Task: estimate the rev-vdW-DF2 result for a 2D slab of GeSb2Te4 (R3m, #160) (1-layer-thick film) (remark: doubtful).
Answer: cleavage energy 0.39 J m⁻²